DFT results

Crystal & Symmetry & Case & lab value & Theory & Result \\
\hline
monoclinic C10 Cs6 K4 Pd3 Pt2 & No. 12 & - & - & DFT-r2SCAN & density 4.37 g/cm³; energy above competing phases 7 meV/atom; cohesive energy 4.39 eV/atom \\
cubic Ba2 Hf1 O6 Ta1 & No. 225 & - & - & r2SCAN+rVV10 & density 8.66 g/cm³; energy above competing phases 31 meV/atom; cohesive energy 7.11 eV/atom; states at Fermi level 0.21 per eV per atom \\
CaMg5Ta2O2N6 & Cm & no spin & - & DFT-r2SCAN & density 6.24 g/cm³; cohesive energy 5.45 eV/atom \\
cubic Ba1 In1 O6 Sc1 W1 & No. 216 & - & - & DFT-r2SCAN & density 7.10 g/cm³; energy above competing phases 133 meV/atom; cohesive energy 6.06 eV/atom \\
CuNOF4 & P21/m & - & - & r2SCAN+rVV10 & density 3.41 g/cm³; energy above competing phases -34 meV/atom; cohesive energy 3.41 eV/atom \\
orthorhombic As1 Bi1 O3 & No. 34 & - & - & r2SCAN+D4 & density 7.05 g/cm³; energy above competing phases 28 meV/atom \\
orthorhombic Al1 Au1 Ca1 & No. 62 & - & - & DFT-r2SCAN & density 6.90 g/cm³; energy above competing phases -49 meV/atom; cohesive energy 3.78 eV/atom; states at Fermi level 0.35 per eV per atom \\
rhombohedral Hf3 O1 & No. 167 & - & - & DFT-r2SCAN & density 13.43 g/cm³; energy above competing phases 0 meV/atom; states at Fermi level 0.25 per eV per atom \\
LuSc3Mo4C8 & R-3m & - & - & DFT-r2SCAN & density 7.26 g/cm³; energy above competing phases 40 meV/atom; cohesive energy 6.64 eV/atom; states at Fermi level 0.44 per eV per atom \\
KLuO2 & R-3m & - & - & DFT-r2SCAN & density 6.72 g/cm³; energy above competing phases -166 meV/atom; cohesive energy 5.73 eV/atom \\
La2NiH6 & I4/mmm & - & - & DFT-HSE06 & density 6.05 g/cm³ \\
orthorhombic Ca1 Ge4 Li3 Mg1 & No. 38 & - & - & DFT-r2SCAN & density 3.54 g/cm³; energy above competing phases 220 meV/atom; cohesive energy 2.90 eV/atom; states at Fermi level 0.29 per eV per atom \\
In3PO4 & P63 & - & - & r2SCAN+rVV10 & density 5.29 g/cm³; energy above competing phases 66 meV/atom; cohesive energy 4.53 eV/atom \\
trigonal Li1 Na1 Te2 Zn1 & No. 156 & - & - & DFT-r2SCAN & density 4.44 g/cm³; energy above competing phases 15 meV/atom; cohesive energy 2.65 eV/atom \\
triclinic Be5 F12 Li1 N1 O1 & No. 1 & - & - & r2SCAN+rVV10 & density 2.25 g/cm³; energy above competing phases 22 meV/atom; cohesive energy 4.99 eV/atom \\
rhombohedral Mg1 O2 Zn1 & No. 166 & - & - & DFT-r2SCAN & density 5.31 g/cm³; energy above competing phases 50 meV/atom; cohesive energy 4.47 eV/atom \\
orthorhombic Al1 Ba1 Li1 Te3 & No. 63 & - & - & DFT-r2SCAN & density 4.81 g/cm³; energy above competing phases 67 meV/atom; cohesive energy 3.55 eV/atom \\
monoclinic C3 Mo2 Zr2 & No. 12 & - & - & DFT-r2SCAN & density 7.40 g/cm³; energy above competing phases 6 meV/atom; cohesive energy 7.12 eV/atom; states at Fermi level 0.43 per eV per atom \\
orthorhombic Ba6 Bi1 Pt2 Tl1 & No. 38 & - & - & r2SCAN+rVV10 & density 6.68 g/cm³; energy above competing phases 46 meV/atom; cohesive energy 3.81 eV/atom; states at Fermi level 0.50 per eV per atom \\
monoclinic Ca1 Ga2 O4 & No. 10 & - & - & DFT-r2SCAN & density 4.91 g/cm³; energy above competing phases 89 meV/atom; cohesive energy 5.07 eV/atom \\
monoclinic Al1 O3 Sc1 & No. 12 & - & Al1 O3 Sc1 (perovskite, Pnma): density = 4.28 g/cm³ & r2SCAN+rVV10 & density 3.57 g/cm³; energy above competing phases 40 meV/atom; cohesive energy 6.90 eV/atom \\
rhombohedral Au3 H1 P4 Si4 & No. 160 & - & - & DFT-PBEsol & density 5.77 g/cm³; energy above competing phases 32 meV/atom \\
orthorhombic V2 Zn1 & No. 69 & - & - & DFT-r2SCAN & density 6.92 g/cm³; energy above competing phases -5 meV/atom; cohesive energy 3.65 eV/atom; states at Fermi level 0.70 per eV per atom \\
orthorhombic Fe3 N1 & No. 20 & - & Fe3 N1 (P6322): density = 7.36 g/cm³ & DFT-r2SCAN & density 7.19 g/cm³; energy above competing phases 76 meV/atom; cohesive energy 4.71 eV/atom; states at Fermi level 0.44 per eV per atom \\